Computed values

crystal; space group; theory; volume [Å3/atom]
orthorhombic Hf₃MoC₃N; Amm2, orthorhombic; PBEsol; 11.4
tetragonal Y₅PdCu₄; P4/mmm, tetragonal; PET-OMat-S (machine-learned potential); 21.1
trigonal Ti₆Pb₂O; P3̄m1, trigonal; r²SCAN; 16.5
tetragonal LaFeSi₃; I4mm, tetragonal; PET-OMat-S (machine-learned potential); 17.1
SrAgAlGa5; P4mm; r2SCAN+SOC; 20.4
tetragonal Ba₄MgCuGe₄O₁₄; P4̄, tetragonal; PBEsol; 16.1
orthorhombic VRh₅; Cmmm, orthorhombic; PBEsol; 13.3
cubic Ni₃AgAl₄; Im3̄m, cubic; PET-OMat-S (machine-learned potential); 13.1